[r²SCAN+rVV10] orthorhombic RbEuBr₃ in Pnma, orthorhombic: theoretical direct band gap = 1.29 eV
[HSE06] monoclinic YCl₃ in C2/m, monoclinic: theoretical direct band gap = 6.13 eV
[PBE] orthorhombic BiSeCl in Pnma, orthorhombic: theoretical direct band gap = 1.63 eV
[HSE06] tetragonal SnH₄ in I4/mmm, tetragonal: theoretical direct band gap = 3.05 eV
[HSE06] rhombohedral CsBaCuC₄ in R3m, rhombohedral: theoretical direct band gap = 4.20 eV
[HSE06] trigonal Cs₂TeO₃ in P321, trigonal: theoretical direct band gap = 4.87 eV
[r2SCAN] monoclinic RbCrCl₃ in C2/c, monoclinic: theoretical direct band gap = 1.22 eV
[PBE0] CsClO4 in I41/amd: theoretical direct band gap = 8.39 eV, mass per unit volume = 3.30 g/cm3, energy relative to competing phases = 58 meV atom⁻¹ [experiment: CsClO4 (Pnma): density 3.327 g/cm³ (298 K)]
[HSE06] orthorhombic LaTh₂O₄N in Imm2, orthorhombic: theoretical direct band gap = 3.26 eV
[HSE06] triclinic NaLiMo₂S₄ in P1̄, triclinic: theoretical direct band gap = 1.47 eV
[PBE] KSnAs in P63mc: theoretical direct band gap = 0.45 eV
[HSE06] trigonal Mg₂CdSb₂ in P3m1, trigonal: theoretical direct band gap = 1.24 eV
[r²SCANh] cubic YbLu₂O₄ in Fd3̄m, cubic: theoretical direct band gap = 1.30 eV, theoretical energy gap including spin-orbit interaction = 0.99 eV, mass per unit volume = 9.32 g/cm3, energy relative to competing phases = 18 meV atom⁻¹
[r²SCAN+U] trigonal MnAs₂O₆ in P3̄1m, trigonal: theoretical direct band gap = 2.79 eV
[r²SCAN0] cubic CaTiF₆ in Fm3̄m, cubic: theoretical direct band gap = 8.42 eV, mass per unit volume = 2.43 g/cm3, energy relative to competing phases = -62 meV atom⁻¹
[HSE06] rhombohedral CsSbF₆ in R3̄, rhombohedral: theoretical direct band gap = 7.88 eV, mass per unit volume = 3.85 g/cm3, energy relative to competing phases = -103 meV atom⁻¹
[HSEsol] trigonal Li₅CuTe₃ in P3m1, trigonal: theoretical direct band gap = 2.70 eV, mass per unit volume = 4.18 g/cm3, energy relative to competing phases = 27 meV atom⁻¹
[PBE] tetragonal Li₃F₅ in P4₂/m, tetragonal: theoretical direct band gap = 1.87 eV
[r2SCAN] LaPaOF5 in Amm2: theoretical direct band gap = 0.74 eV
[r2SCAN] K3PdO2 in C2/m: theoretical direct band gap = 0.50 eV
[HSE06] rhombohedral TlBe₂(BO₃)F₂ in R32, rhombohedral: theoretical direct band gap = 6.48 eV
[HSE06] orthorhombic LiAgMg₂F₆ in Immm, orthorhombic: theoretical direct band gap = 4.67 eV
[PBE] tetragonal Li₂BaTiS₄ in I4̄2m, tetragonal: theoretical direct band gap = 2.05 eV
[HSE06] tetragonal K₃CuO₂ in I4/mmm, tetragonal: theoretical direct band gap = 2.93 eV